## Ca1 Cu3 Fe2 O12 Sb2 in Pn$\bar{3}$
HSE results
high-frequency relative permittivity: 4.82
refr. index: 2.20
birefringence: 0.000
reflectance R (hν < E$_g$): 0.140
electronic polarisability: 28.3 Å³ per formula unit

## zinc beryllium selenide (ZnBeSe$_2$) in Cm
r²SCAN results
high-frequency relative permittivity: 5.99
ε$_{ionic}$: 2.64
refr. index: 2.45
birefringence: 0.028
reflectance R (hν < E$_g$): 0.176
electronic polarisability: 11.8 Å³ per formula unit

## Ag2 Ba1 S3 Se1 Si1 in P1
HSE results
high-frequency relative permittivity: 5.50
refr. index: 2.35
birefringence: 0.156
reflectance R (hν < E$_g$): 0.162
electronic polarisability: 27.5 Å³ per formula unit

## calcium copper rhodium oxide (Ca$_3$CuRhO$_6$) in C2/c
HSE results
high-frequency relative permittivity: 4.77
refr. index: 2.18
birefringence: 0.280
reflectance R (hν < E$_g$): 0.138
electronic polarisability: 17.7 Å³ per formula unit

## cesium selenocyanate in Pnma
HSE results
high-frequency relative permittivity: 2.90
refr. index: 1.70
birefringence: 0.161
reflectance R (hν < E$_g$): 0.068
electronic polarisability: 10.0 Å³ per formula unit

## β-silver gallium oxide
r²SCAN results
high-frequency relative permittivity: 4.77
ε$_{ionic}$: 5.66
refr. index: 2.18
birefringence: 0.039
reflectance R (hν < E$_g$): 0.138
electronic polarisability: 7.25 Å³ per formula unit

## Ba1 P1 Te3 in P2$_1$/c
r2SCAN and r2SCAN+rVV10 results
high-frequency relative permittivity: 8.36
ε$_{ionic}$: 3.30
refr. index: 2.89
birefringence: 0.123
reflectance R (hν < E$_g$): 0.236
electronic polarisability: 29.7 Å³ per formula unit

## barite-type calcium sulfate
r²SCAN results
remark: has imaginary modes
high-frequency relative permittivity: 2.73
refr. index: 1.65
birefringence: 0.022
reflectance R (hν < E$_g$): 0.060
electronic polarisability: 6.17 Å³ per formula unit
highest longitudinal-optic (LO) polar mode frequency: 1274 cm⁻¹
experiment: CaSO4 (anhydrite): refractive index 1.576 (at 589 nm, anisotropic crystal); CaSO4 (anhydrite, Cmcm): electronic permittivity 2.5 (polycrystal, optical frequencies), size of the birefringence 0.044 (at 589 nm, gamma minus alpha)